Simulation summary

| Formula | Theory | Remark | Ti-Br distance in the transition state (breaking bond) [Å] | Al-Br distance in the transition state (forming bond) [Å] | Magnitude of the transition state's imaginary frequency (rigid slab) [cm-1] | Net Bader charge on the adsorbate in the transition state [e] | Zero-point correction to the forward barrier [eV] |
|---|---|---|---|---|---|---|---|
| the reaction Al(CH3CH(CH2)CH3)3* + TiBr4* → Al(CH3CH(CH2)CH3)3Br* + TiBr3* on Al-terminated γ-TiAl(110) | rev-vdW-DF2 | the saddle is only one stage's, and another may be higher; DFT didn't follow the whole path | 3.26 | 2.77 | 37 | -1.77 | -0.04 |